Calculated properties

MgAsP [I212121, No. 24], (1+1) SL
functional: DFT (r2SCAN)
bulk modulus B_0: 45 GPa